Q: What does DFT-PBE give for CdB2ZrO6 in R-3?
A: The cell parameter a is 4.960 Å, the lattice parameter c is 15.98 Å, the theoretical density is 4.701 g/cm^3 and the ⟨d_NN⟩ is 1.558 Å.

Q: What does DFT-PBE give for a nanosheet of W2MoSe6 (lattice parameters set to W2MoS6 values)?
A: The ionization potential (IP) is 5.0 eV.